Task: estimate the r2SCAN+rVV10 result for the reaction O-Hf(NEtMe)3* + MeOH → O-Hf(NEtMe)2(OMe)* + HNEtMe (co-reactant's ligand exchange; following O-H* + Hf(NEtMe)4 → O-Hf(NEtMe)3* + HNEtMe; the grafted Hf is bonded to one O and one OH of the surface) on SiO2(101) surface (α-cristobalite) bearing 4.9 OH/nm² as single silanols (1.63 nm² surface cell).
Answer: ZPE(TS) − ZPE(adsorbed state) -0.11 eV, ZPE correction to the transition state energy, referenced to the separated reactants -0.07 eV, zero-point energy correction to the adsorption energy before reaction 0.03 eV and ZPE contribution to the overall reaction energy, with reactants and products both at infinite separation 0.04 eV